Ga4P3As (Amm2) was studied in HSE03, where its theoretical band gap equals 1.86 eV. Measurements on GaP0.75As0.25 (alloy, F-43m) find a band gap of 2.12 eV (300 K, indirect, single-crystal epitaxial film, optical measurement).
A copper substitutional on zinc (CuZn) in cubic Laves phase HfZn2 (doped with 25% copper) was studied in DFT-LDA, where its density of states within about 0.4 eV of the Fermi level equals 0.993 states/eV per atom.